Simulation summary

Calculations on Sr2Ir3Ge in R-3m, rhombohedral with r2SCAN meta-GGA yield a c-axis resistivity–mean free path product of 16.10 10⁻¹⁶ Ω m².
Calculations on Y2Cu2Te in P-6m2, hexagonal with r2SCAN meta-GGA yield a c-axis resistivity–mean free path product of 64.78 10⁻¹⁶ Ω m².
Calculations on Sr2Al3Sn in R-3m with r2SCAN meta-GGA yield a c-axis resistivity–mean free path product of 16.27 10⁻¹⁶ Ω m².
With r2SCAN meta-GGA, we obtain for Cu2GaSi in P4/mmm, tetragonal (lattice parameters set to Ni2GaSi values) a c-axis resistivity–mean free path product of 5.119 10⁻¹⁶ Ω m².